{"compound": "nitrogen dangling bond with two Si back-bond neighbors near the interface between nitrided SiO2 and Si(001)", "system": "1.9 Å into the amorphous SiO2 from interface 2, total charge -1, reaction: N-H → bare N + H in a nearby bond", "method": "r2SCAN", "remark": "one path at one site in one model; the products have a lower arrangement; not checked against measurements", "E_a,rev [eV]": 0.16}
{"compound": "wurtzite AlN with Mg on 8.33% of the cation sites and Si on 8.33% of the cation sites", "system": "stress-free, one quasi-random Al40Mg4Si4N48 cell", "method": "r2SCAN+rVV10", "average Born effective charge of N perpendicular to the c axis [e]": -2.52, "mean Z*_33 of N (3 ∥ c) [e]": -2.67}